Computed values

| Compound | Case | Method | Remark | Result |
|---|---|---|---|---|
| amorphous indium gallium zinc oxide with an atomic ratio of In:Ga:Zn = 5:1:3 | O atom (bonded to 2 In and 2 Zn; 2.39 Å from the defect) at interstitial H (charge -1; as a hydroxyl; nearest metals In at 2.5 Å, In at 2.5 Å, Zn at 2.5 Å, In at 2.6 Å and In at 2.7 Å) | HSE06 on r2SCAN geometries | such values missed their lab check; a learned potential made the glass; it may ionize in a larger cell; metals trap two of the electrons, and in HSE06 such forms are almost never as stable as charge +1; includes a lasting rearrangement of the glass | quadrupole coupling C_Q of ¹⁷O -2.76 MHz |
| amorphous indium gallium zinc oxide with an atomic ratio of In:Ga:Zn = 2:3:1 | O atom (bonded to 2 In and 1 Ga; 2.82 Å from the defect) at interstitial H (charge -1; as a hydroxyl; nearest metals Ga at 2.3 Å, In at 2.8 Å, In at 2.8 Å, In at 2.9 Å and Ga at 2.9 Å) | LAK on r2SCAN geometries | such values missed their lab check; a learned potential made the glass; metals trap two of the electrons, and in HSE06 such forms are almost never as stable as charge +1; includes a lasting rearrangement of the glass | quadrupole coupling C_Q of ¹⁷O 3.85 MHz |
| a-In-Ga-O (cation ratio In:Ga = 1:2) | O atom (bonded to 2 In and 2 Ga at 1.97 to 2.25 Å), defect-free, quenched sample 7 | LAK on r2SCAN geometries | such values missed their lab check; a learned potential made the glass | quadrupole coupling C_Q of ¹⁷O -2.02 MHz |
| a-In-Ga-O (cation ratio In:Ga = 2:1) | O atom (bonded to 3 In and 1 Ga; 2.63 Å from the defect) at interstitial H (charge -1; as H on metal; nearest metals Ga at 1.7 Å, In at 2.2 Å, In at 2.8 Å, Ga at 2.9 Å and Ga at 3.1 Å) | HSE06 on r2SCAN geometries | such values missed their lab check; a learned potential made the glass; the structure isn't a minimum in HSE06; usually not the lowest form at this charge | quadrupole coupling C_Q of ¹⁷O 3.01 MHz |
| amorphous In-Zn oxide (In:Zn = 5:1) | O atom (bonded to 3 In at 2.02 to 2.10 Å), defect-free, quenched sample 4 | LAK on r2SCAN geometries | such values missed their lab check; a learned potential made the glass | quadrupole coupling C_Q of ¹⁷O 4.58 MHz |
| a-In-Zn-O (cation ratio In:Zn = 1:2) | O atom (bonded to 4 Zn; 3.10 Å from the defect) at an O vacancy (charge 0; the missing O was bonded to 4 Zn; nearest metals Zn at 1.4 Å, Zn at 1.6 Å, Zn at 1.7 Å, Zn at 2.3 Å and Zn at 3.1 Å) | HSE06 on r2SCAN geometries | such values missed their lab check; a learned potential made the glass | quadrupole coupling C_Q of ¹⁷O -1.65 MHz |
| a-Ga-Zn-O (cation ratio Ga:Zn = 5:1) | O atom (bonded to 3 Ga; 3.53 Å from the defect) (the lower in coupling of 2 such) at interstitial H (charge -1; as a hydroxyl; nearest metals Ga at 2.4 Å, Ga at 2.6 Å, Ga at 2.7 Å, Zn at 3.0 Å and Ga at 3.2 Å) | LAK on r2SCAN geometries | such values missed their lab check; a learned potential made the glass; metals trap two of the electrons | quadrupole coupling C_Q of ¹⁷O 4.51 MHz |
| a-In-Ga-O (cation ratio In:Ga = 3:1) | O atom (bonded to 4 In at 2.09 to 2.29 Å), defect-free, quenched sample 5 | LAK on r2SCAN geometries | such values missed their lab check; a learned potential made the glass | quadrupole coupling C_Q of ¹⁷O -1.42 MHz |
| amorphous indium gallium zinc oxide with an atomic ratio of In:Ga:Zn = 1:4:1 | O atom (bonded to 3 Ga; 2.85 Å from the defect) at interstitial H (charge -1; as H on metal; nearest metals Ga at 1.6 Å, Ga at 2.1 Å, In at 3.1 Å, Ga at 3.3 Å and Ga at 3.4 Å) | HSE06 on r2SCAN geometries | such values missed their lab check; a learned potential made the glass; usually not the lowest form at this charge; includes a lasting rearrangement of the glass | quadrupole coupling C_Q of ¹⁷O 5.52 MHz |
| a-Ga-Zn-O (cation ratio Ga:Zn = 1:1) | O atom (bonded to 1 Ga and 2 Zn at 1.82 to 1.94 Å) (the lower in coupling of 2 such), defect-free, quenched sample 5 | LAK on r2SCAN geometries | such values missed their lab check; a learned potential made the glass | quadrupole coupling C_Q of ¹⁷O 4.63 MHz |
| low-density amorphous InGaZnO4 (5.53 g/cm³) | O atom (bonded to 2 In and 2 Ga; 2.81 Å from the defect) at an O vacancy holding two H (charge 0; as two H on metals; the missing O was bonded to 3 In and 1 Ga; nearest metals Ga at 1.9 Å, In at 2.3 Å, In at 2.4 Å, In at 2.8 Å and Zn at 3.3 Å) | r2SCAN | such values missed their lab check; a learned potential made the glass; includes a lasting rearrangement of the glass | quadrupole coupling C_Q of ¹⁷O 3.50 MHz; field-gradient asymmetry η 0.79 |
| a-Ga-Zn-O (cation ratio Ga:Zn = 2:1) | O atom (bonded to 2 Ga and 1 Zn; 3.45 Å from the defect) at interstitial H (charge +1; as a hydroxyl; nearest metals Ga at 2.3 Å, Zn at 2.5 Å, Zn at 2.5 Å, Ga at 2.9 Å and Ga at 3.1 Å) | HSE06 on r2SCAN geometries | such values missed their lab check; a learned potential made the glass | quadrupole coupling C_Q of ¹⁷O 5.52 MHz |
| amorphous indium gallium zinc oxide with an atomic ratio of In:Ga:Zn = 10:1:1 | O atom (bonded to 3 In and 1 Zn; 2.65 Å from the defect) at an O vacancy holding one H (charge -1; as H on metal; the missing O was bonded to 3 In and 1 Zn; nearest metals In at 2.1 Å, In at 2.1 Å, Zn at 2.2 Å, In at 2.6 Å and Zn at 3.7 Å) | LAK on r2SCAN geometries | such values missed their lab check; a learned potential made the glass; it may ionize in a larger cell; metals trap two of the electrons, and in HSE06 such forms are almost never as stable as charge +1 | quadrupole coupling C_Q of ¹⁷O 1.97 MHz |
| a-In-Zn-O (cation ratio In:Zn = 1:1) | O atom (bonded to 4 In; 2.53 Å from the defect) at interstitial H (charge -1; as H on metal; nearest metals In at 1.9 Å, In at 2.0 Å, In at 2.6 Å, In at 3.2 Å and In at 3.5 Å) | LAK on r2SCAN geometries | such values missed their lab check; a learned potential made the glass; usually not the lowest form at this charge; the sign means little, as η is near 1 | quadrupole coupling C_Q of ¹⁷O -2.05 MHz |
| amorphous In2O3 | O atom (bonded to 4 In at 2.12 to 2.55 Å), defect-free, quenched sample 5 | LAK on r2SCAN geometries | such values missed their lab check; a learned potential made the glass | quadrupole coupling C_Q of ¹⁷O -1.61 MHz |
| amorphous indium gallium zinc oxide with an atomic ratio of In:Ga:Zn = 1:3:6 | O atom (bonded to 1 Ga and 2 Zn at 1.81 to 1.94 Å), defect-free, quenched sample 5 | r2SCAN with semicore states | such values missed their lab check; a learned potential made the glass | quadrupole coupling C_Q of ¹⁷O 5.42 MHz |
| a-In-Ga-O (cation ratio In:Ga = 1:5) | O atom (bonded to 3 Ga; 3.17 Å from the defect) at an O vacancy holding one H (charge -1; as H on metal; the missing O was bonded to 3 Ga; nearest metals Ga at 2.0 Å, Ga at 2.2 Å, Ga at 2.2 Å, Ga at 3.4 Å and In at 3.5 Å) | r2SCAN | such values missed their lab check; a learned potential made the glass; it may ionize in a larger cell; metals trap two of the electrons, and in HSE06 such forms are almost never as stable as charge +1 | quadrupole coupling C_Q of ¹⁷O 5.40 MHz; field-gradient asymmetry η 0.72 |
| a-In-Ga-O (cation ratio In:Ga = 1:1) | O atom (bonded to 2 In and 1 Ga; 3.15 Å from the defect) at interstitial H (charge -1; as a hydroxyl; nearest metals Ga at 2.6 Å, In at 2.6 Å, In at 2.6 Å, Ga at 3.1 Å and In at 3.2 Å) | HSE06 on r2SCAN geometries | such values missed their lab check; a learned potential made the glass; it may ionize in a larger cell; metals trap two of the electrons, and in HSE06 such forms are almost never as stable as charge +1; includes a lasting rearrangement of the glass | quadrupole coupling C_Q of ¹⁷O 3.48 MHz |
| amorphous indium gallium zinc oxide with an atomic ratio of In:Ga:Zn = 2:1:3 | O atom (bonded to 3 In and 2 Zn; to 3 In and 1 Zn without the defect; 3.14 Å from the defect) at an O vacancy (charge +2; the missing O was bonded to 2 In and 2 Zn; nearest metals Zn at 1.8 Å, In at 2.6 Å, Zn at 2.6 Å, In at 2.7 Å and In at 3.4 Å) | LAK on r2SCAN geometries | such values missed their lab check; a learned potential made the glass; includes a lasting rearrangement of the glass | quadrupole coupling C_Q of ¹⁷O -1.69 MHz |
| am-Ga2O3 | O atom (bonded to 3 Ga at 1.89 to 1.97 Å), defect-free, quenched sample 6 | r2SCAN with semicore states | such values missed their lab check; a learned potential made the glass | quadrupole coupling C_Q of ¹⁷O 4.68 MHz |
| amorphous indium gallium zinc oxide with an atomic ratio of In:Ga:Zn = 3:1:1 | O atom (bonded to 4 In; 3.55 Å from the defect) at interstitial H (charge +1; as a hydroxyl; nearest metals Zn at 2.4 Å, In at 2.6 Å, In at 2.7 Å, In at 2.8 Å and In at 3.4 Å) | r2SCAN | such values missed their lab check; a learned potential made the glass | quadrupole coupling C_Q of ¹⁷O -1.73 MHz; field-gradient asymmetry η 0.36 |
| amorphous In-Ga-Zn oxide (In:Ga:Zn = 3:2:1) | O atom (bonded to 1 In and 2 Ga; 2.71 Å from the defect) at an O vacancy (charge +2; the missing O was bonded to 1 In, 1 Ga and 1 Zn; nearest metals Ga at 2.1 Å, Zn at 2.1 Å, In at 2.2 Å, Ga at 3.1 Å and Ga at 3.3 Å) | LAK on r2SCAN geometries | such values missed their lab check; a learned potential made the glass | quadrupole coupling C_Q of ¹⁷O 5.94 MHz |
| amorphous indium gallium zinc oxide with an atomic ratio of In:Ga:Zn = 1:1:4 | O atom (bonded to 1 In and 3 Zn; 3.51 Å from the defect) at an O vacancy (charge +2; the missing O was bonded to 4 Zn; nearest metals Zn at 1.9 Å, Zn at 2.0 Å, Zn at 2.2 Å, Zn at 2.5 Å and Zn at 3.4 Å) | LAK on r2SCAN geometries | such values missed their lab check; a learned potential made the glass; includes a lasting rearrangement of the glass | quadrupole coupling C_Q of ¹⁷O 2.09 MHz |
| amorphous In-Ga-Zn oxide (In:Ga:Zn = 1:1:2) | O atom (bonded to 1 Ga and 2 Zn; 2.71 Å from the defect) at an O vacancy with one H 3.1 Å away (charge -1; as H on metal; the missing O was bonded to 1 In, 1 Ga and 2 Zn; the metals nearest to the vacant site are In at 1.7 Å, In at 2.1 Å, Zn at 2.2 Å, Ga at 2.7 Å and Zn at 3.2 Å) | LAK on r2SCAN geometries | such values missed their lab check; a learned potential made the glass; metals trap two of the electrons, and in HSE06 such forms are almost never as stable as charge +1; includes a lasting rearrangement of the glass | quadrupole coupling C_Q of ¹⁷O 5.06 MHz |
| amorphous indium gallium zinc oxide with an atomic ratio of In:Ga:Zn = 1:2:1 | O atom (bonded to 3 Ga at 1.82 to 2.04 Å), defect-free, quenched sample 7 | LAK on r2SCAN geometries | such values missed their lab check; a learned potential made the glass | quadrupole coupling C_Q of ¹⁷O 5.82 MHz |
| amorphous indium gallium zinc oxide with an atomic ratio of In:Ga:Zn = 3:1:2 | O atom (bonded to 1 In, 1 Ga and 1 Zn; 2.95 Å from the defect) at an O vacancy (charge 0; the missing O was bonded to 3 In and 1 Ga; nearest metals In at 1.5 Å, Ga at 1.8 Å, In at 2.3 Å, In at 2.4 Å and Zn at 3.0 Å) | HSE06 on r2SCAN geometries | such values missed their lab check; a learned potential made the glass; it may ionize in a larger cell | quadrupole coupling C_Q of ¹⁷O 6.05 MHz |